Simulation summary

Calculations on cubic InZn28 (I-43m, #217) with r2SCAN yield a real permittivity ε′ at 633 nm of -41 and an ε″(633 nm) of 24.